Simulation summary

[r²SCAN+U+rVV10] Rb3CoCl5 [P222_1, No. 17]: theoretical direct band gap = 3.58 eV
[HSE06] NaVS2 [Cm, No. 8]: theoretical direct band gap = 1.70 eV
[HSE06] Rb3NaMgTeO6 [C2]: theoretical direct band gap = 4.51 eV
[r²SCAN+rVV10] C5H2NBrCl4 [P1]: theoretical direct band gap = 3.30 eV
[HSE06] Cs3Ag3Bi2 [Cmcm, No. 63]: theoretical direct band gap = 1.03 eV
[r²SCAN+U] K5Ti3O8 [P-1, No. 2]: theoretical direct band gap = 2.14 eV
[r²SCANh] Na2LiScO2(N3)2 [Cm]: theoretical direct band gap = 4.81 eV, decomposition energy (negative if stable) = 69 meV per atom
[HSEsol] Cs2NaP7 [P1, No. 1]: theoretical direct band gap = 2.76 eV, mass per unit volume = 2.89 g/cm³, decomposition energy (negative if stable) = 39 meV per atom
[r²SCAN+U] LaHg2MoF6 [Fm-3m, No. 225]: theoretical direct band gap = 3.42 eV
[HSE06] AgSe5 [C2]: theoretical direct band gap = 1.43 eV
[HSE06] Ba2BeAs2 [Ibam, No. 72]: theoretical direct band gap = 1.18 eV
[r²SCAN+U] Na4Co3FeO8 [R-3m, No. 166]: theoretical direct band gap = 2.42 eV